First-principles data

At the transition-state theory on r²SCAN+rVV10 (no better than guessing on published processes) level, the initial uptake of bis(1-dimethylamino-2-propoxo)copper with no inhibitor on bare Cu(111) vs. methylated amorphous SiO$_{2}$ standing in for SiOCH, σ(Si-CH$_{3}$) = 2.8 nm⁻², σ(OH) = 1.4 nm⁻² (precursor at 10 Pa) (remark: this method missed its lab check on sticking probabilities; first steps on ideal surfaces, not a film's selectivity; one patch of a glass that a learned potential made; the slab may have a lower form; this approach missed its lab check on selectivity; uptake on Cu(111) may be too high) shows a log10 of the ratio of the uptake rate on Cu(111) to that on SiOCH at 150 °C of 0.9, a log10 of the ratio of the uptake rate on Cu(111) to that on SiOCH at 250 °C of 0.7 and a log10 of the ratio of the uptake rate on Cu(111) to that on SiOCH at 350 °C of 0.6.